Calculated properties

compound	space group	case	method	remark	result
rhombohedral Sc2SbTe (11-20)	#160	8.1-Å-thick slab	DFT-r2SCAN	-	average distance from each atom to its closest neighbor 2.811 Å; film thickness measured between the outermost atomic centers 6.668 Å; shortest nearest-neighbor distance 2.720 Å
hexagonal ordered Ba0.5Ca0.5As	#187	germanium-for-arsenic substitution (Ge_As), substituted fraction x = 1/16	DFT-r2SCAN	doubtful: the moment doesn't fit the electron count, so bands are partly filled on this k-mesh	net spin magnetisation per cell 1.108 μB; maximum local spin moment 0.231 μB
cubic Mg3N2	#206	ruthenium-for-magnesium substitution (Ru_Mg), substituted fraction x = 1/24	DFT-HSE06	-	lattice constant a 9.932 Å; change in average atomic volume 0.344 %
alpha′-Ga2S3	#9	mercury-for-gallium substitution (Hg_Ga) (site 1 of 2), substituted fraction x = 1/16	DFT-HSE06	doubtful: it includes the strain energy of another functional's geometry	substitution energy 2.66 eV